First-principles data

## MoW2O9 (Cmmm, No. 65)
LDA results
remark: doubtful: it includes the strain energy of another functional's geometry
mixing enthalpy with respect to P6/mmm WO3 and P6/mmm MoO3: 1.049 meV per atom